Computed values

With PET-MAD-S 1.6 (machine-learned potential), we obtain for Zn2SnS4 [P-42m] a shear modulus (Hill average) of 27.14 GPa, a Young's modulus (Hill average) of 68.82 GPa, an elastic constant C11 of 69.75 GPa, an elastic constant C12 of 33.52 GPa, an elastic constant C13 of 41.86 GPa and an elastic constant C33 of 72.42 GPa. Calculations on the ScCoH3(100) surface [Cmcm] (5.2 Å slab) with PBEsol yield a calculated band gap of 0.0 eV. With optB86b-vdW, we obtain for a free-standing 2D crystal of Na2PtI6 [R-3] (layer count 1) an ionization potential of 6.4 eV. With optPBE-vdW, we obtain for Ba3Ti2O6 [I4/mmm] (remark: doubtful: it includes the strain energy of another functional's geometry) an energy of formation of -3.1 eV per atom. With LDA, we obtain for a Cd-for-Cu substitution (Cd(Cu)) (site 1 of 2) in AuCu3 [I4/mmm] (1 of 24 replaced) a density of states within about 0.4 eV of the Fermi level of 0.281 states/eV per atom. Calculations on the AgInSn3(001) surface [C2/m] (11.6 Å slab) with PBEsol yield a work function of 4.1 eV. Calculations on ScZrZn2 [P4/mmm] with r²SCAN yield an energy of formation of -0.4 eV per atom. With HSE06, we obtain for a (110) film of VNi (about 9 Å thick ({100} on the underlying cubic axes), with Pt for the outermost Ni) a calculated band gap of 0.0 eV. With HSE12s, we obtain for ZnIn4P4S [R3m] a calculated smallest direct gap of 1.405 eV. Calculations on a W-for-Mo substitution (W(Mo)) in Tl2MoO4 (thallium molybdate) [C2] (1 of 4 replaced) with AM05 (remark: doubtful: it includes the strain energy of another functional's geometry) yield a substitution energy of 0.0 eV. Calculations on an Au-for-Rh substitution (Au(Rh)) (next to 4 Ni and 8 Rh) in Rh3Ni2 [I4/mmm] (1 of 15 replaced) with r²SCAN yield a density of states within about 0.4 eV of the Fermi level of 1.591 states/eV per atom. With PBEsol, we obtain for Ga3AlAs3Sb [R3m] a volume of 24 Å³ per atom. With PBEsol, we obtain for a Ru-for-Fe substitution (Ru(Fe)) (6-fold site) in La2Fe3 [P-3m1] (1 of 18 replaced) a substitution energy of 0.1 eV. Calculations on the (001) surface of MgY2Te4 [C2/m] (13.1 Å film) with r²SCAN yield an ionization potential of 4.8 eV. Calculations on Ni substituting for Si in CrMnIrSi [F-43m] (1 in 8) with PBEsol (remark: doubtful) yield a density of states within about 0.4 eV of the Fermi level of 0.560 states/eV per atom, a spin polarisation near the Fermi level of 57.32 %, a net spin moment of the cell of 12.69 μB and a largest spin moment on one atom of 2.907 μB. With HSE06, we obtain for ZrTa2Ru4Ga [C2/m] (remark: doubtful: it includes the strain energy of another functional's geometry) an energy of mixing from Zr3Ru4Ga and Ta3Ru4Ga in the R-3m structure of -22.64 meV/atom.